Calculated properties

With r²SCAN, we obtain for hexagonal ZrPtSi (space group P63mc, No. 186) a density of states N(E) averaged over approximately EF ± 0.4 eV of 0.242 states/eV per atom.
With HSE03, we obtain for neutral sulfur on the selenium site (S_Se) in orthorhombic MoVS3Se (space group Pmm2, No. 25) (24-site supercell) a density of states N(E) averaged over approximately EF ± 0.4 eV of 0.362 states/eV per atom.
With r2SCAN+rVV10, we obtain for Ta5Rh (space group P4/mmm) a density of states N(E) averaged over approximately EF ± 0.4 eV of 0.770 states/eV per atom.
With r²SCAN, we obtain for Mn substituting for Mg in Mg3Pd2AuGa3 (space group P-62m) (1 in 9) a density of states N(E) averaged over approximately EF ± 0.4 eV of 0.302 states/eV per atom, a spin polarization near the Fermi level of -0.76 %, a cell spin magnetic moment of 4.282 Bohr magnetons and a maximum site-projected spin moment of 4.253 Bohr magnetons.
Calculations on Cu substituting for V (site 1 of 3) in V5S8 (space group C2/m) (1 in 10) with PBEsol yield a density of states N(E) averaged over approximately EF ± 0.4 eV of 0.703 states/eV per atom, a spin polarization near the Fermi level of 10.20 %, a cell spin magnetic moment of 4.043 Bohr magnetons and a maximum site-projected spin moment of 1.318 Bohr magnetons.
With vdW-DF-C09, we obtain for TiZrSeO5 (space group Pm) a density of states N(E) averaged over approximately EF ± 0.4 eV of 0.264 states/eV per atom and a maximum site-projected spin moment of 0.000 Bohr magnetons.
With PBEsol, we obtain for a neutral phosphorus monovacancy (VP) (next to 3 Mo, 2 Nb and 1 Ta) in monoclinic TaNbMoP3 (space group Cm, No. 8) (36-site supercell) a density of states N(E) averaged over approximately EF ± 0.4 eV of 0.424 states/eV per atom.
Calculations on orthorhombic Ti4Ag3Au5 (space group Imm2, No. 44) with AM05 yield a density of states N(E) averaged over approximately EF ± 0.4 eV of 0.442 states/eV per atom.
Calculations on a neutral barium monovacancy (VBa) in monoclinic BaPdSb2 (space group P21/m, No. 11) (32-site supercell) with r2SCAN+SOC yield a density of states N(E) averaged over approximately EF ± 0.4 eV of 0.393 states/eV per atom.
With HSE06, we obtain for a neutral hydrogen interstitial (H_i) in monoclinic Rb3As2 (space group C2/c, No. 15) (30-site supercell) a density of states N(E) averaged over approximately EF ± 0.4 eV of 0.663 states/eV per atom.
Calculations on a neutral Ca-on-Pd antisite in CaPdGa2Ge (space group I4mm) (25-atom cell) with HSE06 yield a density of states N(E) averaged over approximately EF ± 0.4 eV of 0.235 states/eV per atom.
Calculations on substitutional aluminum on the tin site (AlSn) in hexagonal Ti5Sn3 (space group P63/mcm, No. 193) (substitution level 1/12) with HSE06 yield a density of states N(E) averaged over approximately EF ± 0.4 eV of 0.503 states/eV per atom.